Computed values

According to DFT-PBEsol, Mg diffusion along the Si-terminated 3C-SiC(111)/Cu(111) coincidence interface (domain-matched at 13:9 surface unit cells, 13.9° twist, SiC carrying strains of -1.4% and -1.4%) (remark: the same calculation in r2SCAN missed its lab check; an idealized interface) has an excess energy of Mg on a substitutional site over the most favorable Mg configuration there of 0.00 eV and a relative stability of the Mg_Cu–V_Cu pair (energy above the most stable Mg state there) of 0.89 eV. At the rev-vdW-DF2 level, P penetration into stepped Ir(211) (P coverage 1.4 × 10¹⁴ cm⁻², on-surface → subsurface (to 2.15 Å depth), lowest-energy site for each) (remark: not checked against measurements; the saddle leads to a state with a displaced host atom) shows an effective barrier for the overall process, ZPE not included of 2.87 eV, a ZPE(TS) − ZPE(IS) of 0 eV and a pre-exponential factor at 300 °C of 3e+12 s⁻¹. According to DFT (r2SCAN), an O atom (bonded to 1 In and 3 Zn; 3.00 Å from the defect) at an O vacancy holding one H (charge +1; as H on metal; the missing O was bonded to 4 Zn; nearest metals Zn at 1.9 Å, Zn at 1.9 Å, Zn at 1.9 Å, Zn at 2.2 Å and Ga at 3.4 Å) in amorphous In-Ga-Zn-O (In:Ga:Zn = 5:1:6) (remark: such values missed their lab check; a learned potential made the glass) has a nuclear quadrupole coupling constant C_Q of ¹⁷O of 1.66 MHz and an asymmetry parameter η of the electric field gradient tensor of 0.44. According to ωB97M-V//ωB97X-D3(BJ), the gas-phase dissociative electron attachment e⁻ + NbCl4(OiPr) → NbCl4 + OiPr⁻ (remark: not checked against measurements) has a thermochemical reaction threshold ΔE(0 K) of 1.54 eV. At the HSE06 on r2SCAN geometries level, an O atom (bonded to 4 In at 2.21 to 2.30 Å) in amorphous oxide of In and Zn in the atomic ratio 1:1 (quenched sample no. 5, free of defects) (remark: such values missed their lab check; a learned potential made the glass) shows a nuclear quadrupole coupling constant C_Q of ¹⁷O of -2.03 MHz. According to rev-vdW-DF2, adsorbed SiCH3 on Si–Ti-terminated C54-TiSi2(131) (lattice constants ordered a < b < c) has a total net Bader charge summed over the adsorbate atoms of -0.23 e, a Δφ on adsorption at 1.11 nm² per adsorbate of -0.23 eV and a harmonic ν_max of the adsorbate of 3026 cm-1. At the HSE06 on r2SCAN geometries level, an O atom (bonded to 2 Ga and 1 Zn at 1.83 to 1.95 Å) (the higher in coupling of 2 such) in amorphous oxide of Ga and Zn in the atomic ratio 2:1 (quenched sample no. 5, free of defects) (remark: such values missed their lab check; a learned potential made the glass) shows a nuclear quadrupole coupling constant C_Q of ¹⁷O of 5.57 MHz. According to ωB97M-V//ωB97X-D3(BJ), the gas-phase ion-pair formation e⁻ + CoCp(C2Me2)(CO) → Co(C2Me2)(CO)⁺ + Cp⁻ + e⁻ (C2Me2: 2-butyne) (remark: not checked against measurements) has a thermochemical reaction threshold ΔE(0 K) of 7.09 eV. According to DFT (r2SCAN), the (001) surface of TiO2 in P42/mnm (rutile-type structure, 17.7 Å slab, with a stepped cut in a cell of 4.60 × 9.19 Å) (remark: may depend on the slab's thickness; may be a surface state) has an energy to raise an electron from the highest filled state to the vacuum level of 6.34 eV. At the PBEsol on HSE06 geometries level, lithium on a lattice site (Li_{C}) in cubic diamond (C) (charge state +1, S = 1, approximately C_3v symmetry) (remark: may be spin-contaminated) shows a combined contribution of all carbon atoms to the net spin magnetisation of 1.82 electrons and a combined contribution of all lithium atoms to the net spin magnetisation of 0.18 electrons. At the DFT (r2SCAN) level, non-polar orthorhombic (Pbcn) HfO2 with N on 3.12% of the anion sites and compensating vacancies on 1.56% of the O sites (in-plane lattice fixed to that of the (001)-oriented polar phase under -2% biaxial strain, own lowest-energy orientation, Hf32O61N2 supercell) (remark: not checked against measurements) shows a ΔE vs. polar Pca21 film of 17.3 meV per formula unit. According to DFT (r2SCAN), (10-10) cleavage with Se replacing N atoms at the fracture plane in AlN in P63mc (wurtzite, 1.62 Se atoms/nm² (1 per 4 primitive surface cells), charge-neutral supercell, cleaved across an interlayer spacing of 1.79 Å, both faces terminated by Al and N) (remark: not checked against measurements) has a change in rigid work of separation per Se atom relative to the pure crystal of -4.01 eV, a peak tensile stress in unrelaxed cleavage of 39.7 GPa and a relative change in peak traction with respect to the pure crystal of -11.0 %. At the DD-r2SCAN level, a magnesium–vacancy defect pair (Mg_{Ga}–V_{Ga}) in beta-Ga2O3 in C2/m (on the 4-fold O-coordinated Ga site (mean Ga–O 1.84 Å) and the 6-fold O-coordinated Ga site (mean Ga–O 2.00 Å), magnetic moment 1 μB in the +1 charge state and 2 μB in the 0 state, metastable configuration for charges +1 and 0) (remark: the same atoms are lower as another defect; may be a broken-symmetry spin state; one charge is never the lowest (negative U); the pair isn't bound at some charges; the carrier's state changes on the way, so the curve is extrapolated; from an extrapolated curve; such barriers missed their lab check, and real ones can be far lower) shows a classical electron capture barrier at charge +1 from the configuration coordinate diagram of 1.06 eV. According to optB86b-vdW on r2SCAN geometries, vacancy-assisted cadmium migration in TiAl3 in I4/mmm (occupying the Al lattice site, associated with a missing Al atom) (remark: the same calculation in r2SCAN missed its lab check; an upper bound) has a Q at fixed vacancy concentration of 0.62 eV. According to rev-vdW-DF2, the reaction Ru(PhEt)(chd)* + O* → Ru(cyclo[C(CH2CH2)CHCHCHCHCH])(chd)* + OH* on Ru(10-15) precovered with 5.9 O per nm² (1.69 nm² cell, PhEt: ethylbenzene, chd: 1,3-cyclohexadiene) (remark: this method missed its lab check on clean surfaces' barriers; the barrier may be far too high, as the path may not begin at the reactant's lowest pose; the layer rearranges into a higher form than its reference, and a lower one may exist; the search may have missed a lower arrangement of the layer; the clean surface was searched harder than the layer; the clean surface's cell may differ in width) has a transition-state energy relative to that on the clean surface, both referenced to the gas phase of 3.69 eV. At the CCSD(T)//ωB97X-D3(BJ) level, the allyl-cation-forming dissociative ionization of gas-phase Ru(allyl)I(CO), e⁻ + Ru(allyl)I(CO) → RuI(CO) + [C3H5]⁺ + 2 e⁻ (remark: not checked against measurements; some of this molecule's thresholds have a large triples correction; a ground state's spin is unsure) shows a thermochemical reaction threshold ΔE(0 K) of 11.62 eV. According to DD-r2SCAN + one-dimensional multiphonon theory with HSE06 coupling, an oxygen–sulfur defect pair (O_{N}–S_{N}) in GaN (total magnetization (μB): 1 for q = +1, 0 for q = 0) (remark: one charge is never the lowest (negative U); the pair isn't bound at some charges; one vibration describes it poorly; other routes probably dominate; near or past the s-wave limit, so it only shows fast capture; such values missed their lab check badly, and real capture can be far faster) has an electron capture cross-section σn at 300 K via direct multiphonon emission, defect charge q = +1 before capture of 1.7e-13 cm². At the LAK with a full core hole on r2SCAN geometries level, an O atom (neighbours Ga at 1.94 Å (which has 5 O), Zn at 2.04 Å (4 O), Zn at 2.13 Å (4 O), In at 2.16 Å (4 O); 2.65 Å from the defect) at an O vacancy (charge 0; the missing O was bonded to 3 In and 1 Zn; nearest metals In at 1.8 Å, In at 2.0 Å, Zn at 2.1 Å, In at 2.6 Å and Ga at 3.3 Å) in amorphous In-Ga-Zn-O (In:Ga:Zn = 2:1:1) (1 eV smearing, energy calibration from the experimental ZnO peak position) (remark: such values missed their lab check; a learned potential made the glass) shows an O K-edge absorption onset at a cross section of 0.25 Mb of 531.45 eV, an absorption-weighted mean photon energy ⟨E⟩ at the O K edge from 528 to 548 eV of 538.64 eV, a position of the 1st of 4 absorption peaks at the O K edge of 534.2 eV, a photon energy of O K-edge absorption peak 2 of 4 of 537.3 eV, an energy position of peak 3 of 4 in the O K-edge absorption spectrum of 541.9 eV and an O K-edge XANES peak energy (peak 4 of 4) of 544.7 eV. At the DFT (r2SCAN) level, an In atom (bonded to 5 O; 3.94 Å from the defect) at an O vacancy with one H 2.1 Å away (charge -1; as H on metal; the missing O was bonded to 2 In, 1 Ga and 1 Zn; the metals nearest to the vacant site are In at 1.3 Å, In at 2.1 Å, Ga at 2.3 Å, Zn at 2.7 Å and Ga at 3.4 Å) in amorphous InGaZnO4 (cooled at 3 K/ps) (remark: not checked against measurements; a learned potential made the glass; metals trap two of the electrons, and in HSE06 such forms are almost never as stable as charge +1; without the cell's charged background, about 0.2 eV higher per unit of positive charge; with the core hole its sign may differ) shows an In 1s BE shift (initial state only) vs. mean In BE of the defect-free film of 0.34 eV and an In 1s BE shift (initial state only, same atom, defective minus pristine) of 0.27 eV. According to HISS, La on Zr's site next to a vacancy of O in HfZrO4 in Pc (on the O site with 1 Hf + 2 Zr neighbours at a mean 2.11 Å, net spin 1 μB at charge 0 and 0 μB at charge -1) has a ΔQ in the one-dimensional configuration coordinate diagram (0/-1) of 2.20 amu^½ Å and a maximum ionic displacement between the 0 and -1 charge states of 0.13 Å. According to DD-RSH-CAM, antimony substituting for zinc (Sb_{Zn}) in MgZnO2 in Pmc21 (atomically ordered alloy) (remark: the host's gap may be too wide) has a (+1/+3) CTL above the VBM of 3.45 eV and a (+1/+3) CTL below the CBM of 2.28 eV. At the r2SCAN+rVV10 level, initially unpassivated, dimerized germanium (100) in the buckled p(2×2) structure, after adsorbing 9.4 sulfur atoms per nm² (surface area of 1.28 nm² per cell) (remark: a rebuilt layer, which a real surface needn't reach) shows a mean Bader charge of added S bonded to 2 Ge of -0.72 e and a d(S-Ge), mean for added S bonded to 2 Ge of 2.243 Å. At the hybrid DFT (HSE06) level, a gallium–scandium defect pair (Ga_{Mg}–Sc_{Mg}) in MgO (charge +1, spin 1/2, about C2v symmetry, nucleus: O with 1 Ga at 2.02 Å and 5 Mg at 2.11 to 2.15 Å, 2.02 Å from the atom with the most spin, mean of 2 alike) (remark: this charge is never the stable one) shows a p-orbital spin population in the atom's PAW sphere of 0.039 electrons. At the r2SCAN with HSE06 band edges level, manganese substituting for lead (Mn_{Pb}) in tetragonal PbTiO3 (chemical potentials referenced to the elemental phases) (remark: not checked against measurements) shows a formation energy (EF = Eg/2) of -0.86 eV and a q minimizing the formation energy E_f(q) at EF = Eg/2 above the VBM of 1 e. According to ωB97M-V//r2SCAN+rVV10, the ligand transfer F* + AlCl(CH3)2 → Cl* + AlF(CH3)2, which hands Cl to a top Al atom (originally bonded to 5 F; already with 1 Cl in place of as many F) on α-AlF3(01-12) at its fivefold site (1.92 nm² cell) (remark: r2SCAN+rVV10 missed its lab check on barriers; a lower path may exist; other bonds change too; the products lie above the transition state; the saddle covers only part of the step; the saddle may be that of another motion) has an ETS − EIS of 0.05 eV and a transition state energy with respect to the separated reactants of -1.28 eV. At the DFT (r2SCAN) level, an In atom (bonded to 6 O; to 5 O without the defect; 2.68 Å from the defect) at interstitial H (charge -1; as a hydroxyl; nearest metals In at 2.6 Å, In at 2.7 Å, In at 2.7 Å, In at 2.9 Å and In at 2.9 Å) in amorphous In2O3 (remark: such values missed their lab check, which had only other elements; a learned potential made the glass; metals trap two of the electrons, and in HSE06 such forms are almost never as stable as charge +1; includes a lasting rearrangement of the glass) shows a nuclear quadrupole interaction constant C_Q(¹¹⁵In) of -205 MHz and an asymmetry parameter η of the electric field gradient tensor of 0.28. According to transition-state theory on PBEsol with r2SCAN+rVV10's prefactor, one Nb adatom at the A step of Os(0001), the step with a square microfacet (remark: the same calculation in r2SCAN+rVV10 missed its lab check on barriers; the prefactor is assumed, and may be tenfold off) has a step-down rate per path via exchange with a step-edge atom at 25 °C of 0.00048 s⁻¹, a step-down rate per path via exchange with a step-edge atom at 100 °C of 0.71 s⁻¹, a step-down rate per path via exchange with a step-edge atom at 250 °C of 2900 s⁻¹ and a step-down rate per path via exchange with a step-edge atom at 400 °C of 300000 s⁻¹. At the HSE06 + transition-state theory with a kT/h prefactor level, an unsaturated bond on a Ge atom bonded to three other Ge atoms, close to the interface of HfO2 on Ge(001) (0.6 Å into the Ge from interface 1, the upper (001) face of Ge against HfO2, total charge 0, reaction: Ge-H → bare Ge + H in a nearby bond) (remark: one path at one site in one model; a route with other bond changes is lower; the bonds that change differ from those named; not checked against measurements) shows a lg(kf/s⁻¹), ZPE-corrected, at 125 °C of -10.8, a lg(kf/s⁻¹), ZPE-corrected, at 400 °C of -0.9, a log10 of the backward rate constant in s⁻¹, including ZPE correction, at 125 °C of 4.1 and a log10 of the backward rate constant in s⁻¹, including ZPE correction, at 400 °C of 7.9. According to HSE06 on r2SCAN geometries, an O atom (bonded to 2 Ga and 1 Zn at 1.85 to 1.99 Å) in amorphous In-Ga-Zn-O (In:Ga:Zn = 1:4:1) (quenched sample no. 8, free of defects) (remark: such values missed their lab check; a learned potential made the glass) has a nuclear quadrupole coupling constant C_Q of ¹⁷O of 5.77 MHz. At the r2SCAN + Landauer transport level, the fcc Ir(111) / Ir2Si-terminated MnP-type IrSi(101) junction (listed from the bottom up, matched at 12:3 surface cells, strained by up to 1.8%, close-packed rows parallel) (remark: this method missed its lab check on sharp joins of pure metals; an idealized interface; may not be converged) shows an area-normalized resistance of 6.10 fΩ m², an average reflection probability R for electrons incident from the lower Ir side of 93.7 %, an average reflection probability of electrons arriving from the overlying IrSi of 48.0 % and an area-normalised Landauer conductance, G/A of 0.1161 ×10¹⁵ S/m². At the ωB97X-D3(BJ) level, the gas-phase protolysis Ni(CH2CHCH2)Cp + (CH3)3CNH2 → Ni((CH3)3CNH)Cp + CH3CHCH2 shows an entropy of activation along the spin-triplet route from free reactants at 298 K (1 bar standard state) of -163.2 J/(mol K) and a ΔZPVE from separated reactants to the transition state on the triplet PES of -13.1 kJ mol⁻¹. At the DFT (r2SCAN) level, HfB2 in P6/mmm (AlB2-type phase, under pure shear stress on (0001) along [2-1-10]) shows a d(Hf–B) of the most stretched bond at shear strain γ = 0% of 2.512 Å, a d(Hf–B) of the most stretched bond at shear strain γ = 1.4% of 2.528 Å, a d(Hf–B) of the most stretched bond at shear strain γ = 3.5% of 2.553 Å, a d(Hf–B) of the most stretched bond at shear strain γ = 7% of 2.598 Å, a d(Hf–B) of the most stretched bond at shear strain γ = 10.5% of 2.648 Å and a d(Hf–B) of the most stretched bond at shear strain γ = 14% of 2.702 Å.